First-principles data

SevenNet-l3i5 (machine-learned potential) predicts that KLaHf2O6 (Amm2) has a lowest optical phonon at the zone centre (negative if imaginary) of -27.53 cm⁻¹.